Computed values

r²SCAN predicts that K2CuNbSe4 (Fddd) has a maximum directional lattice thermal conductivity at 300 K from the Boltzmann transport equation with r2SCAN of 0.85 W/m·K.
HSE predicts that SnHgRb2Te4 (I-42m) has a calculated electronic band gap of 1.33 eV.